Calculated properties

* PuSb(001) surface (space group Fm-3m), film thickness 15.3 Å: SevenNet-l3i5 (machine-learned potential) surface energy per unit area 0.38 J m⁻²
* Nb2TiVO8(010) surface (space group Cmmm), film thickness 10.0 Å: DFT (PBEsol) (remark: doubtful: the cells may differ in a second way, such as a distortion that only some of them made, so their differences needn't come from the stated change) surface energy per unit area 0.52 J m⁻²
* PtPdTe4(110) surface (space group C2/m), film thickness 11.9 Å: hybrid DFT (HSE06) (remark: doubtful: it includes the strain energy of another functional's geometry) surface energy per unit area 0.61 J m⁻²
* CoPtCuAl5 (space group P4mm), (110) surface, 6.0 Å film: r²SCAN+rVV10 (remark: doubtful: it includes the strain energy of another functional's geometry) surface energy per unit area 1.69 J m⁻²
* Sr3Cu4Al2(110) surface (space group C2/m), film thickness 8.0 Å: HISS (remark: doubtful: it includes the strain energy of another functional's geometry) surface energy per unit area 0.92 J m⁻²
* Co2Pt2Ni3(11-20) surface (space group R-3m), film thickness 6.5 Å: DFT (r2SCAN) surface energy per unit area 2.08 J m⁻²
* VOF(001) surface (space group Pnma), film thickness 10.3 Å: HISS (remark: doubtful: it includes the strain energy of another functional's geometry) surface energy per unit area 2.37 J m⁻²
* VMoN2(11-20) surface (space group P-6m2), film thickness 8.4 Å: DFT (PBEsol) surface energy per unit area 2.89 J m⁻²
* MgMnF4(001) surface (space group C2/c), film thickness 5.5 Å: DFT (r2SCAN) surface energy per unit area 0.74 J m⁻²
* HNiOCl (space group R3m), (010) surface, 4.9 Å film: DFT (PBEsol) surface energy per unit area 0.51 J m⁻²
* Mg4La2PtCu(010) surface (space group Amm2), film thickness 4.3 Å: mBEEF (remark: doubtful: it includes the strain energy of another functional's geometry) surface energy per unit area 0.88 J m⁻²
* Y3Ru2Ni(110) surface (space group P4/mmm), film thickness 9.5 Å: PET-OMat-S (machine-learned potential) surface energy per unit area 1.35 J m⁻²
* ordered Sr0.5Ca0.5Si2(11-20) surface (space group P-3m1), film thickness 7.8 Å: BEEF-vdW (remark: doubtful: it includes the strain energy of another functional's geometry) surface energy per unit area 0.75 J m⁻²
* NiPS(010) surface (space group P21/c), film thickness 8.2 Å: MACE-MPA-0 (machine-learned potential) surface energy per unit area 0.47 J m⁻²
* YZn2Sn2 (space group Cmcm), (001) surface, 4.3 Å film: DFT (LDA) (remark: doubtful: it includes the strain energy of another functional's geometry) surface energy per unit area 1.18 J m⁻²
* CoPTe (space group Pca21), (100) surface, 5.8 Å film: mBEEF (remark: doubtful: it includes the strain energy of another functional's geometry) surface energy per unit area 0.74 J m⁻²